First-principles data

compound; theory; remark; result
gas-phase reaction SEt2 → SHEt + C2H4; ωB97M-V//PBE0-D3(BJ); not checked against measurements; "ΔH‡_298K for a single step 286.6 kJ mol⁻¹; ΔG‡ (298 K, 1 bar), one step 283 kJ mol⁻¹; ΔG‡ (500 K, 1 bar), one step 280 kJ mol⁻¹; ΔG‡ (700 K, 1 bar), one step 277 kJ mol⁻¹"
PH* dissociation into H* and P* on the Si-terminated (10-11) surface of hexagonal MoSi2; rev-vdW-DF2; this method missed its lab check; forward barrier Ea,fwd, referenced to the adsorbed reactant 0.02 eV